{"compound": "NaBiO2", "space_group": "C2/c", "method": "MACE-MPA-0 (machine-learned potential)", "E_form [eV atom⁻¹]": -1.52}
{"compound": "ordered GeTe0.5Se0.5", "space_group": "Pmc2_1", "method": "r²SCAN", "remark": "doubtful: it includes the strain energy of another functional's geometry", "E_form [eV atom⁻¹]": -0.07}
{"compound": "ordered PtGe0.25Si0.75", "space_group": "Pm", "method": "PBE+rVV10L", "remark": "doubtful: it includes the strain energy of another functional's geometry", "E_form [eV atom⁻¹]": -0.62}
{"compound": "Fe6TeSe5", "space_group": "R32", "method": "GGA-PBE", "E_form [eV atom⁻¹]": -0.15}
{"compound": "SnGeSiO6", "space_group": "P2", "method": "PW91", "remark": "doubtful: it includes the strain energy of another functional's geometry", "E_form [eV atom⁻¹]": -1.84}
{"compound": "GdHgPb", "space_group": "P6_3/mmc", "method": "r²SCAN", "remark": "doubtful: it includes the strain energy of another functional's geometry", "E_form [eV atom⁻¹]": -0.37}
{"compound": "InAlSe3", "space_group": "R32", "method": "MACE-MPA-0+D3(BJ) (machine-learned potential)", "E_form [eV atom⁻¹]": -0.63}
{"compound": "Sn2Si4C5Ge", "space_group": "P3m1", "method": "SevenNet-0 (machine-learned potential)", "remark": "doubtful: it includes the strain energy of another functional's geometry", "E_form [eV atom⁻¹]": 0.18}
{"compound": "CuScCr2Se6", "space_group": "R3", "method": "GGA-PBE", "remark": "doubtful: it includes the strain energy of another functional's geometry", "E_form [eV atom⁻¹]": -0.67}
{"compound": "WRh3", "space_group": "P6_3/mmc", "method": "GGA-PBE", "E_form [eV atom⁻¹]": -0.28}
{"compound": "ScGaO3", "space_group": "Pnma", "method": "rSCAN", "remark": "doubtful: it includes the strain energy of another functional's geometry", "E_form [eV atom⁻¹]": -2.97}
{"compound": "Ti3C2Si", "space_group": "P63/mmc", "method": "GGA-PBEsol", "E_form [eV atom⁻¹]": -0.93}
{"compound": "NdCoB2", "space_group": "Pmn2_1", "method": "GGA-PBE", "E_form [eV atom⁻¹]": -0.27}
{"compound": "BaEuAl8", "space_group": "Cmmm", "method": "PET-OMat-S (machine-learned potential)", "E_form [eV atom⁻¹]": -0.26}
{"compound": "ordered Sc0.25In0.75N", "space_group": "P3m1", "method": "SevenNet-l3i5+D3(BJ) (machine-learned potential)", "E_form [eV atom⁻¹]": -0.45}
{"compound": "Al3B5N4As4", "space_group": "Cm", "method": "optB88-vdW", "E_form [eV atom⁻¹]": -0.33}
{"compound": "CsN3", "space_group": "P4/mmm", "method": "LDA", "remark": "doubtful: it includes the strain energy of another functional's geometry", "E_form [eV atom⁻¹]": -0.41, "measured": "CsN3 (I4/mcm): formation enthalpy -4.7 kcal/mol, or -0.051 eV/atom (298 K)"}
{"compound": "Al4AsPSb2", "space_group": "Fmm2", "method": "PW91", "remark": "doubtful: it includes the strain energy of another functional's geometry", "E_form [eV atom⁻¹]": -0.38}
{"compound": "Cu2InScO4", "space_group": "P-3m1", "method": "MACE-MPA-0 (machine-learned potential)", "E_form [eV atom⁻¹]": -1.89}
{"compound": "ordered In0.5Ga1.5SbN3", "space_group": "P3m1", "method": "LDA", "remark": "doubtful: it includes the strain energy of another functional's geometry", "E_form [eV atom⁻¹]": -0.11}
{"compound": "Y2InN3", "space_group": "P-3m1", "method": "PW91", "E_form [eV atom⁻¹]": -1.31}
{"compound": "PdCoOSe", "space_group": "R3m", "method": "r²SCAN", "remark": "doubtful: it includes the strain energy of another functional's geometry", "E_form [eV atom⁻¹]": -0.43}
{"compound": "Ce2GaSb4As", "space_group": "Cmmm", "method": "GGA-PBEsol", "E_form [eV atom⁻¹]": -0.60}
{"compound": "HfNb3O8", "space_group": "Pmmm", "method": "LAK", "remark": "doubtful: it includes the strain energy of another functional's geometry", "E_form [eV atom⁻¹]": -2.96}
{"compound": "Hf3MoC4", "space_group": "R-3m", "method": "GGA-PBEsol", "E_form [eV atom⁻¹]": -0.78}
{"compound": "InAlZnO4", "space_group": "R3m", "method": "GGA-PBEsol", "remark": "doubtful: it includes the strain energy of another functional's geometry", "E_form [eV atom⁻¹]": -2.12}
{"compound": "ordered Sr0.5Ca0.5TiO3", "space_group": "I-42m", "method": "MACE-MPA-0 (machine-learned potential)", "E_form [eV atom⁻¹]": -3.28}
{"compound": "LaAg3Si2", "space_group": "P6/mmm", "method": "GGA-PBE", "E_form [eV atom⁻¹]": -0.13}
{"compound": "HfSiC2", "space_group": "P6_3mc", "method": "r²SCAN+rVV10", "E_form [eV atom⁻¹]": -0.16}
{"compound": "Cd5Se4Te", "space_group": "Imm2", "method": "optB88-vdW", "E_form [eV atom⁻¹]": -0.56}
{"compound": "ordered Ba0.5Ca0.5HfO3", "space_group": "P4mm", "system": "ordering with P4mm symmetry, 67% of pairs unlike", "method": "r²SCAN", "remark": "doubtful: it includes the strain energy of another functional's geometry", "E_form [eV atom⁻¹]": -3.67}
{"compound": "Ho2CoIn8", "space_group": "P4/mmm", "method": "GGA-PBE", "E_form [eV atom⁻¹]": -0.30}